Computed values

r²SCAN run on W Σ7 (321)[-111] symmetric tilt GB (bcc) containing N, solute coverage of one atom per 0.94 nm² (remark: this method missed its lab check) finished: solute trapping energy at the most stable trap site relative to an interstitial site in bulk W, negative if trapped = -2.30 eV